DFT results

Within optB88-vdW//rev-vdW-DF2, (CH3)3CNH2* → CH3C(CH2)(CH3)NH2* + H* on acac-precovered Rh(111) (1.9 acac/nm²) (1.57 nm² cell, acac: acetylacetonate) (remark: the same calculation in rev-vdW-DF2 missed its lab check on clean surfaces' barriers; the clean surface's cell may differ in width) is found to have a difference in gas-referenced transition-state energy between the covered and clean surfaces (covered − clean) of 0.05 eV.
the reaction Ir(CH2CHCHCH2)(Cp)* + O* → Ir(CH2CHCCH2)(Cp)* + OH* on Ir(211) precovered with 7.7 O per nm² (1.82 nm² cell) was studied in rev-vdW-DF2 (remark: this method missed its lab check on clean surfaces' barriers; the clean surface's cell may differ in width), where its difference in gas-referenced transition-state energy between the covered and clean surfaces (covered − clean) equals 2.94 eV.
Within RPBE//rev-vdW-DF2, the reaction MoO2(acac)2* → MoO2(CH3C(O)CHC(CH2)O)(acac)* + H* on Mo(321) precovered with 5.4 Si per nm² (1.67 nm² cell, acac: acetylacetonate) (remark: the clean surface was searched harder than the layer; it binds differently on the clean surface) is found to have a difference in gas-referenced transition-state energy between the covered and clean surfaces (covered − clean) of 2.90 eV.
the elementary step Ru(dmbd)(CO)3* → Ru(CO)3* + dmbd* on NH-precovered Ru(10-15) (5.9 NH/nm²) (1.69 nm² cell, dmbd: 2,3-dimethylbutadiene) was studied in RPBE//rev-vdW-DF2 (remark: the layer rearranges into a higher form than its reference, and a lower one may exist; the search may have missed a lower arrangement of the layer; the clean surface was searched harder than the layer), where its difference in gas-referenced transition-state energy between the covered and clean surfaces (covered − clean) equals 1.52 eV.
Within r²SCAN+rVV10//rev-vdW-DF2, the reaction Ni(Me-amd)2* → Ni(Me-amd)* + Me-amd* on Al/Ni-terminated NiAl(110) precovered with 21.9 Ni per nm² (1.64 nm² cell, Me-amd: N,N'-dimethylacetamidinate) (remark: the same calculation in rev-vdW-DF2 missed its lab check on clean surfaces' barriers; may include the slab's own magnetism; DFT didn't follow the whole path; it binds differently on the clean surface) is found to have a difference in gas-referenced transition-state energy between the covered and clean surfaces (covered − clean) of -1.81 eV.
the reaction Ti(N(CH3)2)3(Cp)* → Ti(N(CH3)2)2(Cp)* + N(CH3)2* on Si-terminated C54-TiSi2(111) precovered with 8.8 Cl per nm² (1.82 nm² cell) was studied in r²SCAN+rVV10//rev-vdW-DF2 (remark: the same calculation in rev-vdW-DF2 missed its lab check on clean surfaces' barriers; the surface itself rearranges; counts from the reactant's rearranged layer; the top may be too high, as its layer is in a higher form than the reactant's; may include a further rebuilding of the surface; it binds differently on the clean surface), where its difference in gas-referenced transition-state energy between the covered and clean surfaces (covered − clean) equals 0.62 eV.